Calculations on the Zn_Ga defect in BaIrGa₂ (P6₃/mmc) (site fraction 1/16) with SevenNet-0 (machine-learned potential) yield a ΔE_sub of 0.4 eV.
With DFT (r2SCAN), we obtain for the Fe_Co defect (site 2 of 3) in La₂Co₅B₄ (Fmmm) (site fraction 1/15) a ΔE_sub of 0.4 eV.
With DFT (r2SCAN), we obtain for the Tl_Al defect in TiNi₂Al (P6₃/mmc) (site fraction 1/8) a ΔE_sub of 2.2 eV.
Calculations on the As_Si defect (6-fold site) in ScIr₆Si₄ (P6̄m2) (site fraction 1/12) with TM (remark: doubtful: it includes the strain energy of another functional's geometry) yield a ΔE_sub of 1.2 eV.